First-principles data

| Crystal | Functional | Remark | c_v (harmonic, 500 K) [kJ/(kg K)] | c_v (harmonic, 600 K) [kJ/(kg K)] |
|---|---|---|---|---|
| amorphous Si62B38 oxynitride with 62% N | r²SCAN+rVV10 | a learned potential made the glass | 1.05 | 1.13 |